Calculated properties

Ti₂Cr₂AlC₃ MAX phase, Mn-for-Cr substitution (MnCr), 25% Mn doping by LAK -> DOS near EF (about ±0.4 eV) 0.303 states/eV per atom, spin polarization P close to the Fermi level 17.49 %, total spin magnetic moment of the cell 8.237 Bohr magnetons, largest local spin magnetic moment μ_spin 2.442 Bohr magnetons
La3Zn2Ga (P4/mmm), Ag substituting for Zn, 1 in 8 by AM05 -> DOS near EF (about ±0.4 eV) 0.934 states/eV per atom
HfZn₃Al₂Ga (C2/m, monoclinic) by PBEsol -> DOS near EF (about ±0.4 eV) 0.322 states/eV per atom, Hill-averaged shear modulus GH 53.09 GPa, aggregate Young's modulus Y (VRH) 132.8 GPa, largest normal-mode wavenumber at the simulation cell's Brillouin-zone center 367.9 cm-1, E_mix (ref. HfZn₃Ga₃ and HfZn₃Al₃, both R3̄m) -3.804 meV/atom, VRH Poisson's ratio 0.251
MgHfAl₂ (P4/mmm, tetragonal), Cu-for-Mg substitution (CuMg), 1 out of 8 by HSE06 -> DOS near EF (about ±0.4 eV) 0.249 states/eV per atom
Y₈GaSe₄S₃ (R3̄m, rhombohedral), I-for-Se substitution (ISe) (site 2 of 2), 25% I doping by PBEsol -> DOS near EF (about ±0.4 eV) 0.367 states/eV per atom
Ca₄FePtO₈ (Cmmm, orthorhombic) by r2SCAN-L -> DOS near EF (about ±0.4 eV) 0.196 states/eV per atom, spin polarization P close to the Fermi level -9.37 %, largest local spin magnetic moment μ_spin 3.024 Bohr magnetons
Sc5Ga3 (C2/m) by PBEsol -> DOS near EF (about ±0.4 eV) 0.981 states/eV per atom
Ni5Sn (R32) by HSE06 (remark: doubtful: the cells may be in different spin or electronic states, so their differences needn't come from the stated change) -> DOS near EF (about ±0.4 eV) 0.423 states/eV per atom, spin polarization P close to the Fermi level -35.90 %, largest local spin magnetic moment μ_spin 0.837 Bohr magnetons
Y2BiO2 (I4/mmm), Zr substituting for Bi, 1 in 5 by vdW-DF -> DOS near EF (about ±0.4 eV) 0.250 states/eV per atom
Nb₃Cr (Fm3̄m, cubic) by HSE06 -> DOS near EF (about ±0.4 eV) 0.966 states/eV per atom
Zr₄CoIrPt₂Cu₄Al₄ (I4̄2m, tetragonal) by r2SCAN+rVV10 -> DOS near EF (about ±0.4 eV) 0.504 states/eV per atom, E_mix (ref. Zr₂IrPtCu₂Al₂ and Zr₂CoPtCu₂Al₂, both P4̄m2) -3.027 meV/atom
Nb3V2W3 (Cmmm) by PBEsol -> DOS near EF (about ±0.4 eV) 1.031 states/eV per atom, Hill-averaged shear modulus GH 57.00 GPa, aggregate Young's modulus Y (VRH) 158.1 GPa, largest normal-mode wavenumber at the simulation cell's Brillouin-zone center 268.2 cm-1, E_mix (ref. V₅W₃ and Nb₅W₃, both Cmmm) 28.23 meV/atom, VRH Poisson's ratio 0.387
Zr₃Ti₃Au₂ (Pmm2, orthorhombic), neutral Zr antisite on the Au site (ZrAu) (site 1 of 2), supercell size: 32 atoms by HSE06 -> DOS near EF (about ±0.4 eV) 0.782 states/eV per atom
Hf₃Zr₃ZnBi₂ (P31m, trigonal), neutral Zn antisite on the Zr site (ZnZr), supercell size: 27 atoms by HSE06 -> DOS near EF (about ±0.4 eV) 0.450 states/eV per atom
Ba6Zn6Ge3Sn2Si (P-62m) by PBEsol -> DOS near EF (about ±0.4 eV) 0.417 states/eV per atom, E_mix (ref. Ba₂Zn₂GeSn and Ba₂Zn₂GeSi, both P6̄m2) -3.158 meV/atom
Hf₃ZrC₄ (Pm3̄m, cubic) by LAK (remark: doubtful: the k-mesh, or the interpolation on it, may be too coarse) -> DOS near EF (about ±0.4 eV) 0.096 states/eV per atom
Co₂NiPtB₄ (Cm, monoclinic) by HSE06 -> DOS near EF (about ±0.4 eV) 0.267 states/eV per atom
IrCo₂Cu₂Al₅ (C2/m, monoclinic) by rVV10 -> DOS near EF (about ±0.4 eV) 0.470 states/eV per atom
YbAl2 (Fd-3m) by r2SCAN (remark: doubtful) -> DOS near EF (about ±0.4 eV) 3.256 states/eV per atom
TiS (P63/mmc) by optB88-vdW -> DOS near EF (about ±0.4 eV) 0.665 states/eV per atom
HfFePtAl (F4̄3m, cubic), Ga-for-Al substitution (GaAl), 1 out of 8 by r2SCAN -> DOS near EF (about ±0.4 eV) 0.553 states/eV per atom, spin polarization P close to the Fermi level 5.56 %, total spin magnetic moment of the cell 8.128 Bohr magnetons, largest local spin magnetic moment μ_spin 1.411 Bohr magnetons
full-Heusler Co₂FeAl, Ru-for-Co substitution (RuCo), 25% Ru doping by r2SCAN+SOC -> DOS near EF (about ±0.4 eV) 0.449 states/eV per atom, total spin magnetic moment of the cell 9.401 Bohr magnetons, largest local spin magnetic moment μ_spin 2.971 Bohr magnetons, maximum magnitude of the site-projected orbital moment 0.046 Bohr magnetons
TaNbMo₅P₇ (P3m1, trigonal), neutral vacant Mo site (VMo) (site 2 of 5), supercell size: 42 atoms by PBEsol -> DOS near EF (about ±0.4 eV) 0.405 states/eV per atom
Ba₃Cu₄P₄ (P3̄m1, trigonal), B-for-P substitution (BP) (3-fold site), 1 out of 12 by HSEsol -> DOS near EF (about ±0.4 eV) 0.396 states/eV per atom
Ta₈Cr (I4/mmm, tetragonal) by HSE06 -> DOS near EF (about ±0.4 eV) 1.012 states/eV per atom
LaMnAl11 (P-1), Ni substituting for Al (next to 10 Al), 1 in 22 by HSE03 -> DOS near EF (about ±0.4 eV) 0.357 states/eV per atom
La3Rh2AgIn3 (P31m), neutral La-on-In antisite, 27-atom cell by PBEsol -> DOS near EF (about ±0.4 eV) 0.646 states/eV per atom
Rh₂PdSb (I4/mmm, tetragonal), Pt-for-Rh substitution (PtRh), 1 out of 16 by HSE06 -> DOS near EF (about ±0.4 eV) 0.596 states/eV per atom
Nb₄MoSi₃ (C2/c, monoclinic), neutral vacant Mo site (VMo), supercell size: 32 atoms by r2SCAN+SOC -> DOS near EF (about ±0.4 eV) 0.571 states/eV per atom
LaCr4Al8 (C2/m), Pb substituting for Al (14-fold site), 1 in 16 by PBEsol -> DOS near EF (about ±0.4 eV) 0.770 states/eV per atom, spin polarization P close to the Fermi level -5.41 %, total spin magnetic moment of the cell 4.951 Bohr magnetons, largest local spin magnetic moment μ_spin 0.895 Bohr magnetons
Au₃In₄ (I4̄3d, cubic) by r2SCAN+SOC (remark: doubtful) -> DOS near EF (about ±0.4 eV) 0.285 states/eV per atom
Sc2LiAlGa (Pmc21) by HSE12s -> DOS near EF (about ±0.4 eV) 0.579 states/eV per atom, E_mix (ref. Sc₂LiGa₂ and Sc₂LiAl₂, both P4/mbm) -0.577 meV/atom